Calculations on SnZr (Cmcm) with r2SCAN meta-GGA yield a mass density of 7.53 g/cc, an energy above the convex hull of competing phases of 95 meV atom⁻¹, a cohesive energy of 4.95 eV/atom and a density of states at the Fermi level of 0.49 per eV per atom.